First-principles data

formula	symmetry	theory	remark	energy of mixing from SnGe3Si8 and SnC3Si8 in the P1 structure [meV/atom]
SnGeC2Si8	Cm	GGA-PBE	doubtful: the cell and its end members may not have kept one structure	169.3